Calculated properties

## ordered SrPbSi0.75Ge0.25 (Pm)
hybrid DFT (HSE06) results
remark: doubtful: it includes the strain energy of another functional's geometry
energy of mixing from SrPbSi and SrPbGe in the Pnma structure: 0.313 meV/atom